First-principles data

When InGa₅PAs₅ (P3m1, #156) is calculated with r2SCAN, the lowest optical phonon at the zone centre (negative if imaginary) is 35.90 cm⁻¹, the mean lattice thermal conductivity at 300 K is 19.61 W/(m K), the lattice thermal conductivity across the c axis at 300 K is 23.05 W/(m K) and the mean lattice thermal conductivity at 300 K with a single isotope of each element is 19.91 W/(m K).

When alpha-TiCr₂ (+3% biaxial strain in the (001) plane) is calculated with r2SCAN, the lowest optical phonon at the zone centre (negative if imaginary) is 217.7 cm⁻¹.